Simulation summary

CaYAuSn [F-43m], (110) surface plane, film thickness 5.2 Å by DFT (PBEsol) → γ$_{surf}$ 0.72 J/m^2
Y2CF2 [P-3m1], (11-20) surface, 9.1 Å film by HSE03+SOC → ionization potential 3.14 eV
Ga$_7$P$_4$As$_3$ [Cm], $\mathrm{Si_{Ga}}$ (site 7 of 7), 1/14 substitution by TASK → computed widest gap in the density of states around E$_F$ 1.688 eV, computed HOMO-LUMO energy gap ΔE$_{HL}$ 0.000 eV
BaPd2Ge [R-3m], (11-20) surface, 8.7 Å film by PET-OMAD-S (machine-learned potential) → γ$_{surf}$ 0.87 J/m^2
CaFe3O4 [Pm-3m] by rSCAN (remark: doubtful: it includes the strain energy of another functional's geometry) → mixing energy relative to CaO and FeO in the Fm-3m structure 116.1 meV per atom
TaNbNi$_2$Si$_2$ [Pmn2$_1$] by HISS → computed band gap E$_g$ 0.00 eV
TaPt$_2$ [I4/mmm], (110) surface plane, film thickness 11.9 Å by HSE06 hybrid DFT (remark: doubtful: it includes the strain energy of another functional's geometry) → γ$_{surf}$ 2.01 J/m^2
InGa$_2$Te$_3$ [C2/m] by r2SCAN+D3(BJ) → computed minimum vertical band gap 1.267 eV